Relaxed structures from a DFT study of these cases:
- AsH3 adsorbed on Ge(100)-(2×1), with one H on each dimer atom
- the reaction Ge-H* + AsH3 → Ge-AsH2* + H2 on Ge(100)-(2×1), with one H on each dimer atom
- the reaction AsH3 → AsH2* + H* on Ge(100)-(2×1), with one H on each dimer atom

They can include metastable forms and reference structures, such as a clean host or a free molecule. Learned potentials proposed many of the starting structures, and made any amorphous part.

A slab (AsGe56H27), relaxed in r2SCAN+rVV10 with the first 32 atoms held:
84
Lattice="11.3135 0 0 0 11.3135 0 0 0 27.5" pbc="T T F"
H 3.677 0.848 6.007
H 9.331 0.846 6
H 4.808 1.98 6.007
H 10.467 1.982 6
H 0.846 3.674 6
H 6.505 3.677 6.007
H 1.982 4.811 6
H 7.637 4.808 6.007
H 3.674 6.503 6
H 9.334 6.505 6.007
H 4.811 7.639 6
H 10.465 7.637 6.007
H 0.848 9.334 6.007
H 6.503 9.331 6
H 1.98 10.465 6.007
H 7.639 10.467 6
Ge 2.828 0 6.937
Ge 8.485 0 6.937
Ge 0 2.828 6.937
Ge 5.657 2.828 6.937
Ge 2.828 5.657 6.937
Ge 8.485 5.657 6.937
Ge 0 8.485 6.937
Ge 5.657 8.485 6.937
Ge 1.414 1.414 8.352
Ge 7.071 1.414 8.352
Ge 4.243 4.243 8.352
Ge 9.899 4.243 8.352
Ge 1.414 7.071 8.352
Ge 7.071 7.071 8.352
Ge 4.243 9.899 8.352
Ge 9.899 9.899 8.352
Ge 11.292 0.02 9.758
Ge 8.506 2.806 9.757
Ge 2.807 2.854 9.759
Ge 0.023 5.635 9.758
Ge 5.634 5.679 9.759
Ge 2.85 8.46 9.759
Ge 8.465 8.506 9.759
Ge 5.678 11.292 9.758
Ge 4.244 1.417 11.086
Ge 7.069 4.24 11.086
Ge 9.901 7.072 11.085
Ge 1.412 9.894 11.087
Ge 9.9 1.415 11.251
Ge 1.419 4.248 11.257
Ge 4.241 7.069 11.258
Ge 7.069 9.896 11.252
Ge 2.829 0 12.442
Ge 8.487 5.655 12.443
Ge 5.652 2.833 12.455
Ge 0.003 8.479 12.455
Ge 0.002 2.832 12.707
Ge 2.83 5.659 12.732
Ge 5.655 8.482 12.714
Ge 8.483 11.312 12.709
Ge 1.497 1.337 13.995
Ge 6.99 1.492 14
Ge 4.324 4.161 14.029
Ge 9.82 4.324 13.998
Ge 7.155 6.988 14.003
Ge 1.331 7.153 14.028
Ge 9.978 9.816 13.998
Ge 4.16 9.983 14.003
Ge 5.128 0.527 15.264
Ge 3.358 2.286 15.27
Ge 7.969 3.347 15.258
Ge 6.211 5.114 15.266
Ge 10.77 6.188 15.269
Ge 9.011 7.958 15.262
Ge 2.286 9.041 15.263
Ge 0.519 10.798 15.252
H 5.504 0.148 16.707
H 2.972 2.636 16.717
H 8.342 2.973 16.702
H 5.889 5.48 16.724
H 11.113 5.804 16.718
H 8.627 8.333 16.705
H 2.65 8.721 16.722
H 0.144 11.176 16.697
As 3.048 5.881 17.51
H 4.023 6.867 18.122
H 1.934 6.32 18.444
H 3.489 4.776 18.452

A slab (AsGe56H27), relaxed in r2SCAN+rVV10 with the first 32 atoms held:
84
Lattice="11.3135 0 0 0 11.3135 0 0 0 27.5" pbc="T T F"
H 3.677 0.848 6.007
H 9.331 0.846 6
H 4.808 1.98 6.007
H 10.467 1.982 6
H 0.846 3.674 6
H 6.505 3.677 6.007
H 1.982 4.811 6
H 7.637 4.808 6.007
H 3.674 6.503 6
H 9.334 6.505 6.007
H 4.811 7.639 6
H 10.465 7.637 6.007
H 0.848 9.334 6.007
H 6.503 9.331 6
H 1.98 10.465 6.007
H 7.639 10.467 6
Ge 2.828 0 6.937
Ge 8.485 0 6.937
Ge 0 2.828 6.937
Ge 5.657 2.828 6.937
Ge 2.828 5.657 6.937
Ge 8.485 5.657 6.937
Ge 0 8.485 6.937
Ge 5.657 8.485 6.937
Ge 1.414 1.414 8.352
Ge 7.071 1.414 8.352
Ge 4.243 4.243 8.352
Ge 9.899 4.243 8.352
Ge 1.414 7.071 8.352
Ge 7.071 7.071 8.352
Ge 4.243 9.899 8.352
Ge 9.899 9.899 8.352
Ge 11.292 0.021 9.758
Ge 8.507 2.806 9.758
Ge 2.806 2.852 9.757
Ge 0.023 5.635 9.758
Ge 5.633 5.679 9.758
Ge 2.85 8.462 9.758
Ge 8.464 8.507 9.758
Ge 5.679 11.291 9.758
Ge 4.243 1.416 11.082
Ge 7.069 4.242 11.081
Ge 9.901 7.072 11.084
Ge 1.414 9.897 11.084
Ge 9.9 1.414 11.252
Ge 1.417 4.245 11.255
Ge 4.24 7.07 11.255
Ge 7.071 9.898 11.252
Ge 2.828 0.002 12.441
Ge 5.656 2.829 12.446
Ge 8.483 5.657 12.439
Ge 0.003 8.482 12.45
Ge 8.486 -0.001 12.71
Ge 0.002 2.829 12.709
Ge 2.828 5.657 12.723
Ge 5.656 8.484 12.71
Ge 1.498 1.334 13.999
Ge 6.99 1.495 13.998
Ge 4.328 4.16 14.01
Ge 9.816 4.326 13.992
Ge 7.153 6.988 13.998
Ge 1.331 7.152 14.018
Ge 9.981 9.817 14
Ge 4.161 9.983 13.995
Ge 5.129 0.527 15.257
Ge 3.364 2.291 15.261
Ge 7.961 3.355 15.254
Ge 6.2 5.121 15.26
Ge 10.769 6.186 15.262
Ge 9.012 7.956 15.258
Ge 2.297 9.029 15.258
Ge 0.528 10.788 15.258
H 2.75 5.741 16.592
H 5.504 0.148 16.7
H 2.988 2.656 16.707
H 8.341 2.979 16.696
H 5.839 5.496 16.707
H 11.123 5.796 16.705
H 8.632 8.332 16.7
H 2.69 8.681 16.704
H 0.153 11.165 16.702
As 3.033 5.935 18.073
H 1.707 6.645 18.274
H 2.412 4.591 18.41

A slab (AsGe56H27), relaxed in r2SCAN+rVV10 with the first 32 atoms held:
84
Lattice="11.3135 0 0 0 11.3135 0 0 0 27.5" pbc="T T F"
H 3.677 0.848 6.007
H 9.331 0.846 6
H 4.808 1.98 6.007
H 10.467 1.982 6
H 0.846 3.674 6
H 6.505 3.677 6.007
H 1.982 4.811 6
H 7.637 4.808 6.007
H 3.674 6.503 6
H 9.334 6.505 6.007
H 4.811 7.639 6
H 10.465 7.637 6.007
H 0.848 9.334 6.007
H 6.503 9.331 6
H 1.98 10.465 6.007
H 7.639 10.467 6
Ge 2.828 0 6.937
Ge 8.485 0 6.937
Ge 0 2.828 6.937
Ge 5.657 2.828 6.937
Ge 2.828 5.657 6.937
Ge 8.485 5.657 6.937
Ge 0 8.485 6.937
Ge 5.657 8.485 6.937
Ge 1.414 1.414 8.352
Ge 7.071 1.414 8.352
Ge 4.243 4.243 8.352
Ge 9.899 4.243 8.352
Ge 1.414 7.071 8.352
Ge 7.071 7.071 8.352
Ge 4.243 9.899 8.352
Ge 9.899 9.899 8.352
Ge 11.292 0.022 9.757
Ge 8.507 2.807 9.757
Ge 2.807 2.852 9.758
Ge 0.024 5.635 9.758
Ge 5.633 5.678 9.758
Ge 2.85 8.461 9.757
Ge 8.464 8.507 9.758
Ge 5.678 11.293 9.757
Ge 4.244 1.417 11.083
Ge 7.068 4.241 11.082
Ge 9.902 7.072 11.082
Ge 1.413 9.897 11.081
Ge 9.902 1.417 11.251
Ge 1.418 4.246 11.256
Ge 4.237 7.065 11.255
Ge 7.07 9.899 11.251
Ge 2.828 -0.001 12.438
Ge 5.653 2.834 12.449
Ge 8.486 5.656 12.437
Ge 0.005 8.482 12.448
Ge 8.487 0.002 12.705
Ge 0.003 2.832 12.711
Ge 2.827 5.655 12.729
Ge 5.652 8.481 12.703
Ge 1.499 1.331 13.997
Ge 6.993 1.496 13.993
Ge 4.325 4.159 14.023
Ge 9.816 4.327 13.998
Ge 7.149 6.987 13.988
Ge 1.331 7.154 14.019
Ge 9.981 9.821 13.993
Ge 4.159 9.976 13.99
Ge 5.139 0.514 15.247
Ge 9 7.966 15.246
Ge 3.373 2.271 15.257
Ge 7.959 3.357 15.256
Ge 6.2 5.126 15.261
Ge 10.76 6.201 15.257
Ge 2.296 9.027 15.26
Ge 0.528 10.787 15.256
H 5.512 0.137 16.691
H 3.002 2.592 16.714
H 8.339 2.979 16.698
H 5.855 5.518 16.707
H 11.094 5.835 16.713
H 8.619 8.341 16.689
H 2.682 8.675 16.707
H 0.151 11.167 16.698
As 2.662 5.42 17.505
H 1.656 4.457 18.102
H 3.774 4.902 18.399
H 2.288 6.51 18.493

A slab (AsGe56H27), relaxed in r2SCAN+rVV10 with the first 32 atoms held:
84
Lattice="11.3135 0 0 0 11.3135 0 0 0 27.5" pbc="T T F"
H 3.677 0.848 6.007
H 9.331 0.846 6
H 4.808 1.98 6.007
H 10.467 1.982 6
H 0.846 3.674 6
H 6.505 3.677 6.007
H 1.982 4.811 6
H 7.637 4.808 6.007
H 3.674 6.503 6
H 9.334 6.505 6.007
H 4.811 7.639 6
H 10.465 7.637 6.007
H 0.848 9.334 6.007
H 6.503 9.331 6
H 1.98 10.465 6.007
H 7.639 10.467 6
Ge 2.828 0 6.937
Ge 8.485 0 6.937
Ge 0 2.828 6.937
Ge 5.657 2.828 6.937
Ge 2.828 5.657 6.937
Ge 8.485 5.657 6.937
Ge 0 8.485 6.937
Ge 5.657 8.485 6.937
Ge 1.414 1.414 8.352
Ge 7.071 1.414 8.352
Ge 4.243 4.243 8.352
Ge 9.899 4.243 8.352
Ge 1.414 7.071 8.352
Ge 7.071 7.071 8.352
Ge 4.243 9.899 8.352
Ge 9.899 9.899 8.352
Ge 11.291 0.021 9.758
Ge 8.506 2.807 9.758
Ge 2.807 2.852 9.757
Ge 0.024 5.635 9.758
Ge 5.634 5.679 9.759
Ge 2.851 8.462 9.758
Ge 8.464 8.507 9.757
Ge 5.679 11.292 9.758
Ge 4.243 1.416 11.081
Ge 7.069 4.243 11.083
Ge 9.901 7.072 11.083
Ge 1.414 9.898 11.083
Ge 9.9 1.414 11.252
Ge 1.419 4.247 11.255
Ge 4.241 7.07 11.257
Ge 7.07 9.897 11.252
Ge 2.829 0.001 12.44
Ge 5.654 2.83 12.447
Ge 8.484 5.659 12.44
Ge 0.003 8.483 12.448
Ge 0.003 2.831 12.706
Ge 2.831 5.659 12.725
Ge 5.656 8.484 12.714
Ge 8.484 11.311 12.708
Ge 1.498 1.337 13.993
Ge 6.989 1.492 13.996
Ge 4.329 4.16 14.015
Ge 9.821 4.326 13.99
Ge 7.154 6.987 14.003
Ge 1.332 7.156 14.016
Ge 9.978 9.817 13.997
Ge 4.159 9.985 13.999
Ge 7.969 3.349 15.248
Ge 5.127 0.53 15.26
Ge 3.359 2.292 15.262
Ge 6.209 5.112 15.26
Ge 10.776 6.185 15.261
Ge 9.015 7.955 15.26
Ge 2.287 9.038 15.257
Ge 0.522 10.796 15.251
H 2.987 5.81 16.527
H 5.505 0.15 16.701
H 2.975 2.657 16.706
H 8.349 2.974 16.691
H 5.863 5.481 16.712
H 11.139 5.795 16.703
H 8.637 8.333 16.702
H 2.665 8.692 16.709
H 0.149 11.174 16.694
As 3.283 6.13 17.984
H 1.807 6.303 18.292
H 3.241 4.659 18.358

A slab (AsGe56H27), relaxed in r2SCAN+rVV10 with the first 32 atoms held:
84
Lattice="11.3135 0 0 0 11.3135 0 0 0 27.5" pbc="T T F"
H 3.677 0.848 6.007
H 9.331 0.846 6
H 4.808 1.98 6.007
H 10.467 1.982 6
H 0.846 3.674 6
H 6.505 3.677 6.007
H 1.982 4.811 6
H 7.637 4.808 6.007
H 3.674 6.503 6
H 9.334 6.505 6.007
H 4.811 7.639 6
H 10.465 7.637 6.007
H 0.848 9.334 6.007
H 6.503 9.331 6
H 1.98 10.465 6.007
H 7.639 10.467 6
Ge 2.828 0 6.937
Ge 8.485 0 6.937
Ge 0 2.828 6.937
Ge 5.657 2.828 6.937
Ge 2.828 5.657 6.937
Ge 8.485 5.657 6.937
Ge 0 8.485 6.937
Ge 5.657 8.485 6.937
Ge 1.414 1.414 8.352
Ge 7.071 1.414 8.352
Ge 4.243 4.243 8.352
Ge 9.899 4.243 8.352
Ge 1.414 7.071 8.352
Ge 7.071 7.071 8.352
Ge 4.243 9.899 8.352
Ge 9.899 9.899 8.352
Ge 11.292 0.02 9.758
Ge 8.506 2.807 9.757
Ge 2.807 2.853 9.759
Ge 0.023 5.634 9.758
Ge 5.634 5.679 9.759
Ge 2.85 8.46 9.758
Ge 8.465 8.506 9.759
Ge 5.678 11.293 9.758
Ge 4.244 1.418 11.087
Ge 7.068 4.24 11.087
Ge 9.902 7.072 11.084
Ge 1.412 9.893 11.085
Ge 9.899 1.416 11.252
Ge 1.417 4.246 11.258
Ge 4.24 7.068 11.257
Ge 7.07 9.899 11.252
Ge 8.489 5.654 12.442
Ge 2.829 11.311 12.44
Ge 5.651 2.835 12.458
Ge 0.003 8.481 12.454
Ge 8.483 0.002 12.711
Ge 0 2.831 12.71
Ge 2.828 5.658 12.731
Ge 5.655 8.483 12.71
Ge 1.495 1.331 13.993
Ge 6.99 1.496 14.004
Ge 4.321 4.162 14.033
Ge 9.818 4.325 14.003
Ge 7.155 6.99 13.994
Ge 1.33 7.153 14.024
Ge 9.981 9.818 13.999
Ge 4.16 9.98 14.001
Ge 5.129 0.524 15.263
Ge 3.357 2.28 15.266
Ge 7.961 3.355 15.264
Ge 6.205 5.128 15.266
Ge 10.768 6.194 15.268
Ge 9.008 7.961 15.257
Ge 2.292 9.031 15.265
Ge 0.525 10.791 15.256
H 5.502 0.146 16.707
H 2.962 2.613 16.716
H 8.334 2.982 16.709
H 5.88 5.523 16.716
H 11.11 5.824 16.721
H 8.621 8.334 16.7
H 2.663 8.691 16.718
H 0.149 11.172 16.699
As 2.964 5.569 17.602
H 3.867 4.607 18.347
H 1.79 5.26 18.512
H 3.399 6.736 18.47

A slab (AsGe56H27), relaxed in r2SCAN+rVV10 with the first 32 atoms held:
84
Lattice="11.3135 0 0 0 11.3135 0 0 0 27.5" pbc="T T F"
H 3.677 0.848 6.007
H 9.331 0.846 6
H 4.808 1.98 6.007
H 10.467 1.982 6
H 0.846 3.674 6
H 6.505 3.677 6.007
H 1.982 4.811 6
H 7.637 4.808 6.007
H 3.674 6.503 6
H 9.334 6.505 6.007
H 4.811 7.639 6
H 10.465 7.637 6.007
H 0.848 9.334 6.007
H 6.503 9.331 6
H 1.98 10.465 6.007
H 7.639 10.467 6
Ge 2.828 0 6.937
Ge 8.485 0 6.937
Ge 0 2.828 6.937
Ge 5.657 2.828 6.937
Ge 2.828 5.657 6.937
Ge 8.485 5.657 6.937
Ge 0 8.485 6.937
Ge 5.657 8.485 6.937
Ge 1.414 1.414 8.352
Ge 7.071 1.414 8.352
Ge 4.243 4.243 8.352
Ge 9.899 4.243 8.352
Ge 1.414 7.071 8.352
Ge 7.071 7.071 8.352
Ge 4.243 9.899 8.352
Ge 9.899 9.899 8.352
Ge 11.292 0.02 9.758
Ge 8.507 2.806 9.757
Ge 2.806 2.852 9.757
Ge 0.023 5.634 9.758
Ge 5.633 5.679 9.757
Ge 2.85 8.462 9.758
Ge 8.465 8.507 9.758
Ge 5.679 11.292 9.758
Ge 4.243 1.417 11.082
Ge 7.069 4.242 11.081
Ge 9.902 7.072 11.084
Ge 1.414 9.897 11.084
Ge 9.901 1.415 11.252
Ge 1.416 4.245 11.255
Ge 4.24 7.069 11.255
Ge 7.072 9.898 11.252
Ge 2.828 0.002 12.441
Ge 5.656 2.83 12.446
Ge 8.485 5.657 12.439
Ge 0.005 8.481 12.451
Ge 8.487 0 12.709
Ge 0.002 2.829 12.711
Ge 2.828 5.657 12.723
Ge 5.657 8.484 12.709
Ge 1.498 1.334 14.001
Ge 6.992 1.496 13.997
Ge 4.328 4.161 14.012
Ge 9.817 4.326 13.994
Ge 7.153 6.988 13.995
Ge 1.331 7.151 14.02
Ge 9.983 9.818 14
Ge 4.162 9.983 13.994
Ge 5.132 0.525 15.255
Ge 3.368 2.288 15.26
Ge 7.96 3.357 15.255
Ge 6.2 5.124 15.26
Ge 10.767 6.188 15.261
Ge 9.01 7.958 15.255
Ge 2.3 9.027 15.259
Ge 0.53 10.787 15.259
H 2.729 5.696 16.564
H 5.506 0.147 16.699
H 2.996 2.648 16.708
H 8.339 2.98 16.697
H 5.838 5.502 16.706
H 11.115 5.802 16.706
H 8.63 8.334 16.699
H 2.694 8.677 16.704
H 0.154 11.165 16.703
As 2.899 5.715 18.076
H 1.989 4.511 18.233
H 1.73 6.669 18.237

A slab (AsGe56H25), relaxed in r2SCAN+rVV10 with the first 32 atoms held:
82
Lattice="11.3135 0 0 0 11.3135 0 0 0 27.5" pbc="T T F"
H 3.677 0.849 6.007
H 9.331 0.846 6
H 4.808 1.98 6.007
H 10.467 1.982 6
H 0.846 3.674 6
H 6.505 3.677 6.007
H 1.982 4.811 6
H 7.637 4.808 6.007
H 3.674 6.503 6
H 9.334 6.505 6.007
H 4.811 7.639 6
H 10.465 7.637 6.007
H 0.849 9.334 6.007
H 6.503 9.331 6
H 1.98 10.465 6.007
H 7.639 10.467 6
Ge 2.828 0 6.937
Ge 8.485 0 6.937
Ge 0 2.828 6.937
Ge 5.657 2.828 6.937
Ge 2.828 5.657 6.937
Ge 8.485 5.657 6.937
Ge 0 8.485 6.937
Ge 5.657 8.485 6.937
Ge 1.414 1.414 8.352
Ge 7.071 1.414 8.352
Ge 4.243 4.243 8.352
Ge 9.899 4.243 8.352
Ge 1.414 7.071 8.352
Ge 7.071 7.071 8.352
Ge 4.243 9.899 8.352
Ge 9.899 9.899 8.352
Ge 11.291 0.022 9.758
Ge 8.508 2.806 9.757
Ge 2.806 2.851 9.758
Ge 0.022 5.635 9.758
Ge 5.635 5.679 9.758
Ge 2.85 8.463 9.756
Ge 8.462 8.508 9.758
Ge 5.679 11.292 9.758
Ge 4.242 1.414 11.084
Ge 7.071 4.241 11.082
Ge 9.899 7.071 11.082
Ge 1.415 9.9 11.082
Ge 9.899 1.415 11.254
Ge 1.413 4.243 11.255
Ge 4.241 7.071 11.252
Ge 7.07 9.901 11.254
Ge 2.828 0 12.445
Ge 5.658 2.828 12.444
Ge 8.486 5.656 12.443
Ge 0.002 8.484 12.443
Ge 8.485 0.001 12.713
Ge -0.001 2.829 12.715
Ge 2.828 5.657 12.713
Ge 5.653 8.487 12.712
Ge 1.495 1.33 14.003
Ge 6.989 1.498 14.005
Ge 4.325 4.16 14
Ge 9.816 4.327 14.005
Ge 7.15 6.988 13.996
Ge 1.333 7.155 14.003
Ge 9.981 9.815 13.998
Ge 4.158 9.983 14.004
Ge 5.123 0.533 15.261
Ge 3.358 2.299 15.26
Ge 7.952 3.364 15.263
Ge 6.186 5.128 15.26
Ge 10.779 6.195 15.259
Ge 9.005 7.96 15.271
Ge 2.295 9.018 15.263
Ge 0.528 10.781 15.262
H 5.498 0.158 16.706
H 2.981 2.677 16.703
H 8.329 2.989 16.707
H 5.803 5.503 16.702
H 11.152 5.822 16.706
H 2.675 8.639 16.705
H 0.151 11.159 16.705
H 7.242 9.318 17.159
As 8.529 8.619 17.574
H 7.782 7.323 17.847

A slab (AsGe56H27), relaxed in r2SCAN+rVV10 with the first 32 atoms held:
84
Lattice="11.3135 0 0 0 11.3135 0 0 0 27.5" pbc="T T F"
H 3.677 0.848 6.007
H 9.331 0.846 6
H 4.808 1.98 6.007
H 10.467 1.982 6
H 0.846 3.674 6
H 6.505 3.677 6.007
H 1.982 4.811 6
H 7.637 4.808 6.007
H 3.674 6.503 6
H 9.334 6.505 6.007
H 4.811 7.639 6
H 10.465 7.637 6.007
H 0.848 9.334 6.007
H 6.503 9.331 6
H 1.98 10.465 6.007
H 7.639 10.467 6
Ge 2.828 0 6.937
Ge 8.485 0 6.937
Ge 0 2.828 6.937
Ge 5.657 2.828 6.937
Ge 2.828 5.657 6.937
Ge 8.485 5.657 6.937
Ge 0 8.485 6.937
Ge 5.657 8.485 6.937
Ge 1.414 1.414 8.352
Ge 7.071 1.414 8.352
Ge 4.243 4.243 8.352
Ge 9.899 4.243 8.352
Ge 1.414 7.071 8.352
Ge 7.071 7.071 8.352
Ge 4.243 9.899 8.352
Ge 9.899 9.899 8.352
Ge 5.664 5.666 9.744
Ge 11.285 0.037 9.771
Ge 8.509 2.809 9.769
Ge 2.794 2.854 9.756
Ge 0.019 5.63 9.76
Ge 2.841 8.468 9.752
Ge 8.468 8.498 9.76
Ge 5.68 11.288 9.757
Ge 4.229 1.411 11.066
Ge 7.088 4.245 11.113
Ge 9.886 7.049 11.095
Ge 1.392 9.894 11.089
Ge 4.281 7.077 11.191
Ge 9.903 1.443 11.294
Ge 1.408 4.247 11.264
Ge 7.082 9.894 11.251
Ge 2.807 0.01 12.435
Ge 5.648 2.807 12.43
Ge 8.482 5.672 12.511
Ge 11.299 8.46 12.451
Ge 2.908 5.654 12.629
Ge 5.64 8.489 12.688
Ge 8.5 11.29 12.725
Ge 11.305 2.879 12.795
Ge 1.485 7.188 13.877
Ge 1.482 1.321 14.023
Ge 6.948 1.439 13.974
Ge 4.312 4.139 13.981
Ge 7.092 7.005 14.021
Ge 9.989 9.771 14.034
Ge 4.149 9.988 13.975
Ge 9.742 4.337 14.135
H 0.593 6.249 14.697
Ge 5.104 0.508 15.253
Ge 3.353 2.285 15.264
Ge 7.857 3.278 15.252
Ge 6.145 5.1 15.262
Ge 2.332 9.009 15.252
Ge 0.543 10.75 15.279
Ge 8.847 8.054 15.358
Ge 9.973 5.949 16.029
H 5.494 0.123 16.69
H 3 2.68 16.709
H 8.205 2.894 16.699
H 1.34 4.936 16.671
H 5.748 5.467 16.702
H 2.738 8.602 16.672
H 8.265 8.661 16.652
H 0.176 11.116 16.728
H 8.855 5.443 16.982
As 0.637 6.02 17.471
H 0.03 4.99 18.412
